Computed values

monoclinic ordered CaHf0.5Zr0.5Sb2 (P2/m); r²SCAN; volume: 28.1 Å³ per atom